Ga<sub>2</sub>NiCo [P4/mmm, No. 123], superlattice, 3/3 stacking by PBEsol+SOC → N(E) within ~0.4 eV of E<sub>F</sub> 0.530 states/eV per atom, maximum local spin moment 0.302 μ_B, max. abs. orbital moment on a single atom 0.015 μ_B
In<sub>2</sub>Te [C2/m, No. 12] by WC → N(E) within ~0.4 eV of E<sub>F</sub> 0.423 states/eV per atom
Mo<sub>2</sub>SiP [Pmc2<sub>1</sub>, No. 26], superlattice, 1/1 stacking by rMS-RPBEl (remark: doubtful: the average over energy may be far from the value at the Fermi level itself, and can even change the other way) → N(E) within ~0.4 eV of E<sub>F</sub> 0.504 states/eV per atom
MoSi2-type AlAu<sub>2</sub> by vdW-DF-cx → N(E) within ~0.4 eV of E<sub>F</sub> 0.236 states/eV per atom
MoWB4 [R3m], 1 + 1 superlattice by r2SCAN+rVV10 → N(E) within ~0.4 eV of E<sub>F</sub> 0.276 states/eV per atom
GaAlCo<sub>2</sub>Rh<sub>2</sub>Mn<sub>2</sub> [P-4m2, No. 115], superlattice, 2/2 stacking by DFT (LDA) → N(E) within ~0.4 eV of E<sub>F</sub> 0.612 states/eV per atom, spin polarization around the Fermi energy 74.82 %, maximum local spin moment 2.949 μ_B, magnetocrystalline anisotropy K per atom (K > 0 for an easy axis) 0.001 meV per atom, E<sub>MCA</sub>/V (easy axis positive) 0.019 MJ/m³, orbital part of the moment on the most strongly magnetic element 0.033 μ_B
HgCdS<sub>2</sub> [P4/nmm, No. 129], superlattice, 4/4 stacking by DFT-PBEsol → N(E) within ~0.4 eV of E<sub>F</sub> 0.323 states/eV per atom
Rh<sub>2</sub>MoW [P4/mmm, No. 123] by DFT-PBEsol → N(E) within ~0.4 eV of E<sub>F</sub> 0.589 states/eV per atom
Nb2NiPt [P2/m], 2 + 2 superlattice by DFT (r2SCAN) → N(E) within ~0.4 eV of E<sub>F</sub> 0.890 states/eV per atom
Lu<sub>2</sub>SbAs [R-3m, No. 166] by AM05 → N(E) within ~0.4 eV of E<sub>F</sub> 0.173 states/eV per atom
AgTi<sub>2</sub>Zr<sub>2</sub> [Cmme, No. 67], superlattice, 2/2 stacking by HSEsol (remark: doubtful: the cells may differ in a second way, such as a distortion that only some of them made, so their differences needn't come from the stated change) → N(E) within ~0.4 eV of E<sub>F</sub> 0.730 states/eV per atom
FeLaC<sub>2</sub> [Cc, No. 9] by DFT-PBEsol → N(E) within ~0.4 eV of E<sub>F</sub> 0.620 states/eV per atom, spin polarization around the Fermi energy -52.53 %, maximum local spin moment 0.946 μ_B
Ni<sub>4</sub>Cr [I4/m, No. 87] by DFT-PBEsol → N(E) within ~0.4 eV of E<sub>F</sub> 1.348 states/eV per atom
Nb<sub>4</sub>ZrHfN<sub>2</sub> [P4mm, No. 99], superlattice, 1/1 stacking by DFT-PBEsol → N(E) within ~0.4 eV of E<sub>F</sub> 0.786 states/eV per atom
Al6BiSbTe4 [P4/mmm], superlattice period 1 + 1 by SCAN → N(E) within ~0.4 eV of E<sub>F</sub> 0.332 states/eV per atom
WTiSi<sub>2</sub>O<sub>8</sub> [Imm2, No. 44], superlattice, 1/1 stacking by DFT (r2SCAN) (remark: doubtful) → N(E) within ~0.4 eV of E<sub>F</sub> 0.293 states/eV per atom, maximum local spin moment 0.322 μ_B
Cu<sub>2</sub>NiCoNbTi [P3m1, No. 156], superlattice, 1/1 stacking by DFT (LDA) → N(E) within ~0.4 eV of E<sub>F</sub> 0.845 states/eV per atom
Y2Ag2SiGe [P-3m1], 2 + 2 superlattice by HISS (remark: doubtful: the k-mesh, or the interpolation on it, may be too coarse) → N(E) within ~0.4 eV of E<sub>F</sub> 0.204 states/eV per atom
CoFeZr<sub>4</sub> [I422, No. 97] by r2SCAN+rVV10 → N(E) within ~0.4 eV of E<sub>F</sub> 0.940 states/eV per atom
cubic Laves phase Al<sub>2</sub>Y by MS1 → N(E) within ~0.4 eV of E<sub>F</sub> 0.498 states/eV per atom
Ni<sub>6</sub>WMo [P4/mmm, No. 123], superlattice, 1/1 stacking by DFT (r2SCAN) → N(E) within ~0.4 eV of E<sub>F</sub> 1.472 states/eV per atom
delta′-Ti<sub>2</sub>N by BEEF-vdW → N(E) within ~0.4 eV of E<sub>F</sub> 0.531 states/eV per atom
AuIn [Pnma] by MS0 → N(E) within ~0.4 eV of E<sub>F</sub> 0.297 states/eV per atom
AlPt<sub>2</sub> [I4/mmm, No. 139] by vdW-DF-cx → N(E) within ~0.4 eV of E<sub>F</sub> 0.352 states/eV per atom